First-principles data

formula, symmetry, system, theory, remark, result, lab value
AuSn, #194, NiAs-type, r²SCAN, -, unit-cell edge length a 4.357 Å; c 5.607 Å, "a = 4.323, c = 5.523 Å (NiAs (B8) type, powder, X-ray diffraction)"
rocksalt Al₀.₇₅Sc₀.₂₅N co-doped with 8.33% Si on the cation sublattice and 8.33% C on the anion sublattice, -, "no applied stress, one SQS realization with cell contents Al₃₂Sc₁₂Si₄C₄N₄₄", GGA-PBEsol, not checked against measurements, cell parameter a 4.182 Å, -
rs-Zn₀.₆₇Mg₀.₃₃O with 2.08% Zr and 2.08% charge-compensating vacancies on the cation sites, -, "no applied stress, one SQS realization with cell contents Zn₃₀Mg₁₆ZrO₄₈", r²SCAN+rVV10, not checked against measurements, cell parameter a 4.244 Å, -
"Be+Sn co-substituted rocksalt AlN (cation-site fractions: 8.33% Be, 8.33% Sn)", -, "no applied stress, one SQS realization with cell contents Al₄₀Be₄Sn₄N₄₈", GGA-PBEsol, not checked against measurements, cell parameter a 4.094 Å, -
layered hexagonal (held flat) AlN with Zn on 16.7% of the cation sites and Zr on 16.7% of the cation sites, -, "clamped to the wurtzite phase's (0001) plane at +3% biaxial strain, one quasi-random Al32Zn8Zr8N48 cell", GGA-PBEsol, not checked against measurements, cell parameter a 3.322 Å; lattice parameter c 4.460 Å, -
rs-ZnO with 4.17% Sn and 4.17% charge-compensating vacancies on the cation sites, -, "no applied stress, one SQS realization with cell contents Zn₄₄Sn₂O₄₈", DFT-LDA, not checked against measurements, cell parameter a 4.227 Å, -
"(Mg, W)-codoped w-GaN with Mg on 12.5% and W on 4.17% of cation sites", -, "no applied stress, one SQS realization with cell contents Ga₄₀Mg₆W₂N₄₈", HSE, not checked against measurements, cell parameter a 3.223 Å; lattice parameter c 5.197 Å, -
"(Sr, Ti) co-doped layered hexagonal AlN with 25% Sr and 25% Ti on the cation sites, layers held flat", -, "no applied stress, one SQS realization with cell contents Al₂₄Sr₁₂Ti₁₂N₄₈", GGA-PBEsol, not checked against measurements, cell parameter a 3.573 Å; lattice parameter c 4.516 Å, -
Hf-substituted perovskite SrZrO₃ (4 Hf on Zr sites per 8 formula units), -, "single SQS cell, stress σ = 0, SG P1̄, pseudocubic setting with a ≤ b ≤ c", DFT-LDA, not checked against measurements, lattice parameter along the a axis 4.038 Å; unit cell parameter b 4.050 Å; c 4.050 Å; V_cell/Z 66.23 Å^3; mean angle subtended at a shared anion by adjacent octahedral cations 154.8 degrees; maximum lattice angle deviation from 90° 0.5 degrees, -
"SrTiO₃ (perovskite, 8 f.u. cell, 1 Na in place of Sr, 1 Ta in place of Ti)", -, "monoclinic Cm, one special quasirandom structure, stress-free, pseudocubic axes a ≤ b ≤ c", r²SCAN+rVV10, not checked against measurements, lattice parameter along the a axis 3.897 Å; unit cell parameter b 3.907 Å; c 3.907 Å; V_cell/Z 59.48 Å^3; mean angle subtended at a shared anion by adjacent octahedral cations 170.0 degrees; maximum lattice angle deviation from 90° 0.1 degrees, -
ZnS (zinc monosulfide), #186, wurtzite phase, GGA-PBEsol, -, unit-cell edge length a 3.784 Å; c 6.211 Å, -